At the HSE06 level, the Cl_O-Sr_Zr associate in monoclinic zirconia (charge -2, spin 1/2, on the O site with 3 Zr at a mean 2.09 Å, about C1 symmetry, nucleus: O with 4 Zr at 2.13 to 2.23 Å, 2.15 Å from the atom with the most spin) shows a principal component of A(¹⁷O) with the smallest absolute value of 2.45 MHz, a ¹⁷O A-tensor eigenvalue of intermediate magnitude of 3.65 MHz, a principal component of A(¹⁷O) with the largest absolute value of -5.85 MHz and a core contribution to the ¹⁷O Fermi contact term of 0.75 MHz.
According to HSE06, the Nb_Hf-Si_Hf associate in monoclinic hafnium oxide (#14) (charge -1, spin 1, about C1 symmetry, nucleus: O with 1 Si at 1.86 Å, 2 Hf at 2.23 to 2.36 Å and 1 Nb at 2.24 Å, 2.24 Å from the atom with the most spin) has a principal component of A(¹⁷O) with the smallest absolute value of -1.12 MHz, a ¹⁷O A-tensor eigenvalue of intermediate magnitude of 1.79 MHz, a principal component of A(¹⁷O) with the largest absolute value of -3.85 MHz and a core contribution to the ¹⁷O Fermi contact term of -0.49 MHz.
At the HSE06 level, In on Ga's site next to a vacancy of Ga in beta-Ga2O3 (C2/m) (charge -2, spin 1/2, on the Ga site with 4 O at a mean 1.84 Å and the Ga site with 6 O at a mean 2.00 Å, about Cs symmetry, nucleus: O with 4 Ga at 1.87 to 2.10 Å, 2.72 Å from the atom with the most spin, mean of 2 alike) shows a principal component of A(¹⁷O) with the smallest absolute value of 0.71 MHz, a ¹⁷O A-tensor eigenvalue of intermediate magnitude of 0.83 MHz, a principal component of A(¹⁷O) with the largest absolute value of -14.3 MHz and a core contribution to the ¹⁷O Fermi contact term of 3.93 MHz.
At the HSE06 level, the Y_Ge defect in rutile germanium dioxide (charge 0, spin 1/2, about Cs symmetry, nucleus: O with 2 Ge at 1.93 to 1.96 Å and 1 Y at 2.30 Å, with the most spin) shows a principal component of A(¹⁷O) with the smallest absolute value of 67.5 MHz, a ¹⁷O A-tensor eigenvalue of intermediate magnitude of 70.6 MHz, a principal component of A(¹⁷O) with the largest absolute value of -293 MHz and a core contribution to the ¹⁷O Fermi contact term of 102 MHz.
According to HSE06, the Co_Mg defect in periclase (magnesium oxide) (charge 0, spin 3/2, about D2h symmetry, nucleus: O with 5 Mg at 2.09 to 2.10 Å and 1 Co at 2.12 Å, 2.12 Å from the atom with the most spin, mean of 2 alike) has a principal component of A(¹⁷O) with the smallest absolute value of -7.55 MHz, a ¹⁷O A-tensor eigenvalue of intermediate magnitude of -9.95 MHz, a principal component of A(¹⁷O) with the largest absolute value of -16.3 MHz and a core contribution to the ¹⁷O Fermi contact term of 2.04 MHz.
At the HSE06 level, the Sc_Hf defect in ordered Hf0.5Zr0.5O2 (#7) (polar orthorhombic phase, Hf and Zr in alternate (001) planes, charge 0, spin 1/2, about C1 symmetry, nucleus: O with 1 Hf at 2.02 Å, 1 Zr at 2.12 Å and 1 Sc at 2.16 Å, 2.69 Å from the atom with the most spin) (remark: a lower, rearranged state exists) shows a principal component of A(¹⁷O) with the smallest absolute value of 0.83 MHz, a ¹⁷O A-tensor eigenvalue of intermediate magnitude of 1.06 MHz, a principal component of A(¹⁷O) with the largest absolute value of -20.6 MHz and a core contribution to the ¹⁷O Fermi contact term of 5.90 MHz.
According to HSE06, the Ga_Al-La_Al associate in alpha-alumina (charge +2, spin 1, about C1 symmetry, nucleus: O with 2 Al at 1.89 to 1.94 Å, 1 Ga at 1.94 Å, 1 O at 2.17 Å and 1 La at 2.23 Å, 2.17 Å from the atom with the most spin) has a principal component of A(¹⁷O) with the smallest absolute value of -6.76 MHz, a ¹⁷O A-tensor eigenvalue of intermediate magnitude of -7.11 MHz, a principal component of A(¹⁷O) with the largest absolute value of -78.5 MHz and a core contribution to the ¹⁷O Fermi contact term of 20.0 MHz.
At the HSE06 level, the Sn_Si-Sn_Si associate in alpha-quartz silica (charge -1, spin 1/2, about C1 symmetry, nucleus: O with 1 Si at 1.59 Å and 1 Sn at 1.95 Å, 3.04 Å from the atom with the most spin) (remark: a lower, rearranged state exists) shows a principal component of A(¹⁷O) with the smallest absolute value of -17.4 MHz, a ¹⁷O A-tensor eigenvalue of intermediate magnitude of -17.6 MHz, a principal component of A(¹⁷O) with the largest absolute value of -23.3 MHz and a core contribution to the ¹⁷O Fermi contact term of 0.85 MHz.